DFT results

Within DD-PBE0 on HSE06 geometries, the tungsten–barium complex (WHf–BaHf) in monoclinic HfO2 [P21/c] (charge -2, spin 1, about C1 symmetry, nucleus: Ba with 8 O at 2.35 to 3.34 Å, part of the defect, 3.38 Å from the atom with the most spin) (remark: the isotropic part lacks core polarization) is found to have an isotropic ¹³⁷Ba hyperfine coupling a of 3.27 MHz and an anisotropic ¹³⁷Ba hyperfine parameter b (A∥ = a + 2b) of 0.47 MHz.